ScAlN2, (11-20) film, about 9 Å thick ({110} on the underlying cubic axes), with B for the outermost Al | DFT-PBE | theoretical Eg: 0.81 eV
AlCu(110) (P4/mmm), 18.0 Å film | SevenNet-l3i5 (machine-learned potential) | specific surface energy: 1.19 J/m2
LaYTa2O8 (P2), neutral Ta interstitial, 24-atom cell, from the pure elements | DFT-PBEsol | ΔEf: 4.31 eV
CsKAgGaF6 (F-43m), Rb substituting for Cs, 1 in 4 | DFT-PBE | a-axis lattice constant: 8.831 angstrom | average distance from the dopant site to its 12 nearest neighbors: 3.089 angstrom | relative change in mean atomic volume: -0.792 %
ferroelectric LiNbO3 (R3c) | DFT-r2SCAN (remark: doubtful: it includes the strain energy of another functional's geometry) | E_f: -2.82 eV per atom [observed: formation enthalpy -1365.2 kJ/mol, or -2.8299 eV/atom (hexagonal, 298 K)]
AlInNSb (P3m1) | DFT-PBEsol (remark: without LO-TO splitting) | highest phonon wavenumber at q = 0 (without LO–TO splitting): 650 cm⁻¹
ZrTi2N3 (Immm), (001) surface, 18.6 Å film | DFT (LDA) (remark: doubtful: it includes the strain energy of another functional's geometry) | specific surface energy: 3.17 J/m2
S₃Se₃SnTi₂, 2D form | DFT-PBEsol | E_f: -0.88 eV per atom